First-principles data

CCSD(T)//ωB97X-D3(BJ) run on gaseous AlMe(OH2), name: aqua(methyl)aluminium (remark: not checked against measurements; more diffuse functions might bind the anion more; the ion is at best metastable) finished: anion vertical detachment energy (the anion is in loosely held pieces) = 0.33 eV
r2SCAN-D4//ωB97X-D3(BJ) run on gaseous TiOBr, name: bromooxotitanium (remark: not checked against measurements; an electronic state is unsure) finished: anion vertical detachment energy = 1.71 eV
B2GP-PLYP-D3(BJ)//ωB97X-D3(BJ) run on gaseous acnac, name: the neutral radical of the 4-methylamino-3-penten-2-onato ligand (remark: not checked against measurements; spin-contaminated) finished: anion vertical detachment energy = 2.70 eV
B2GP-PLYP-D3(BJ)//ωB97X-D3(BJ) run on gaseous Mn(CO)3, name: tricarbonylmanganese (remark: not checked against measurements; the double hybrid and the other functionals disagree; a ground state's spin is unsure; spin-contaminated) finished: anion vertical detachment energy = 0.81 eV
r2SCAN-D4//ωB97X-D3(BJ) run on gaseous HfBr(NMe2)3, name: bromotris(dimethylamido)hafnium (remark: not checked against measurements; the ion is at best metastable) finished: anion vertical detachment energy = 1.06 eV
B2GP-PLYP-D3(BJ)//ωB97X-D3(BJ) run on gaseous Sb(NH2), name: amidoantimony (remark: not checked against measurements) finished: anion vertical detachment energy = 0.91 eV
PBE0-D3(BJ)//ωB97X-D3(BJ) run on gaseous TaFCl2, name: dichlorofluorotantalum (remark: not checked against measurements) finished: anion vertical detachment energy = 1.32 eV
ωB97M-V//ωB97X-D3(BJ) run on gaseous ZnO, name: zinc monoxide (remark: not checked against measurements) finished: anion vertical detachment energy = 2.15 eV
PBE0-D3(BJ)//ωB97X-D3(BJ) run on gaseous 2-C4F6, name: hexafluoro-2-butyne (remark: not checked against measurements) finished: anion vertical detachment energy = 2.60 eV
PBE0-D3(BJ)//ωB97X-D3(BJ) run on gaseous MnMe, name: methylmanganese (remark: not checked against measurements) finished: anion vertical detachment energy = 0.73 eV
ωB97M-V//ωB97X-D3(BJ) run on gaseous RuF3Cl, name: chlorotrifluororuthenium (remark: not checked against measurements) finished: anion vertical detachment energy = 4.85 eV
PBE0-D3(BJ)//ωB97X-D3(BJ) run on gaseous Hf(NH2)2, name: diamidohafnium (remark: not checked against measurements; more diffuse functions might bind the anion more) finished: anion vertical detachment energy = 0.35 eV
B2GP-PLYP-D3(BJ)//ωB97X-D3(BJ) run on gaseous S2F2, name: disulfur difluoride (remark: not checked against measurements) finished: anion vertical detachment energy = 3.13 eV
CCSD(T)//ωB97X-D3(BJ) run on gaseous ReF, name: rhenium monofluoride (remark: not checked against measurements) finished: anion vertical detachment energy = 1.73 eV
PBE0-D3(BJ)//ωB97X-D3(BJ) run on gaseous SiHF3, name: trifluorosilane (remark: not checked against measurements; the ion is at best metastable) finished: anion vertical detachment energy = 1.91 eV
ωB97M-V//ωB97X-D3(BJ) run on gaseous c-Si6H12, name: cyclohexasilane (remark: not checked against measurements) finished: anion vertical detachment energy = 1.15 eV
ωB97M-V//ωB97X-D3(BJ) run on gaseous CoCp2, name: bis(cyclopentadienyl)cobalt (remark: not checked against measurements) finished: anion vertical detachment energy = 0.86 eV
ωB97M-V//ωB97X-D3(BJ) run on gaseous Au(PMe3), name: (trimethylphosphine)gold (remark: not checked against measurements; unsure, as CCSD(T) disagrees) finished: anion vertical detachment energy (the anion is in loosely held pieces) = 2.11 eV
B2GP-PLYP-D3(BJ)//ωB97X-D3(BJ) run on gaseous AuMe2(PMe3), name: dimethyl(trimethylphosphine)gold (remark: not checked against measurements; an electronic state is unsure) finished: anion vertical detachment energy (the anion is in loosely held pieces) = 3.56 eV
PBE0-D3(BJ)//ωB97X-D3(BJ) run on gaseous HfF4(NHMe2), name: (dimethylamine)tetrafluorohafnium (remark: not checked against measurements; the ion is at best metastable) finished: anion vertical detachment energy = 0.96 eV
B2GP-PLYP-D3(BJ)//ωB97X-D3(BJ) run on gaseous ZrH2Cl, name: chlorodihydridozirconium (remark: not checked against measurements; a ground state's spin is unsure) finished: anion vertical detachment energy = 1.14 eV
CCSD(T)//ωB97X-D3(BJ) run on gaseous RhI4, name: rhodium tetraiodide (remark: not checked against measurements; a ground state's spin is unsure; probably a little low, as the bonds to iodine come out too short) finished: anion vertical detachment energy = 4.13 eV
ωB97M-V//ωB97X-D3(BJ) run on gaseous Rh(C5Me5)(CO), name: carbonyl(pentamethylcyclopentadienyl)rhodium (remark: not checked against measurements; spin-contaminated; lacks the spin-orbit correction) finished: anion vertical detachment energy = 1.55 eV
B2GP-PLYP-D3(BJ)//ωB97X-D3(BJ) run on gaseous CoCl(CO)3, name: tricarbonylchlorocobalt (remark: not checked against measurements; spin-contaminated) finished: anion vertical detachment energy = 1.99 eV
PBE0-D3(BJ)//ωB97X-D3(BJ) run on gaseous RuCl(CO), name: carbonylchlororuthenium (remark: not checked against measurements) finished: anion vertical detachment energy = 2.66 eV
ωB97M-V//ωB97X-D3(BJ) run on gaseous Fe(CO)4(CNMe), name: tetracarbonyl(methyl isocyanide)iron (remark: not checked against measurements) finished: anion vertical detachment energy (the anion is in loosely held pieces) = 3.05 eV
B2GP-PLYP-D3(BJ)//ωB97X-D3(BJ) run on gaseous RuI4, name: ruthenium tetraiodide (remark: not checked against measurements; a ground state's spin is unsure; probably a little low, as the bonds to iodine come out too short) finished: anion vertical detachment energy = 4.01 eV
CCSD(T)//ωB97X-D3(BJ) run on gaseous IrClBr3, name: tribromochloroiridium (remark: not checked against measurements) finished: anion vertical detachment energy = 4.62 eV
r2SCAN-D4//ωB97X-D3(BJ) run on gaseous NOI, name: iodooxonitrogen (remark: not checked against measurements; not a one-electron transition, so may not be a spectrum's first strong band) finished: anion vertical detachment energy (the anion is in loosely held pieces) = 2.87 eV
B2GP-PLYP-D3(BJ)//ωB97X-D3(BJ) run on gaseous Ti(OH), name: hydroxotitanium (remark: not checked against measurements) finished: anion vertical detachment energy = 0.78 eV
CCSD(T)//ωB97X-D3(BJ) run on gaseous CHFI2, name: fluorodiiodomethane (remark: not checked against measurements; spin-contaminated) finished: anion vertical detachment energy = 2.41 eV
B2GP-PLYP-D3(BJ)//ωB97X-D3(BJ) run on gaseous RuO(OH)2, name: dihydroxooxoruthenium (remark: not checked against measurements) finished: anion vertical detachment energy = 2.11 eV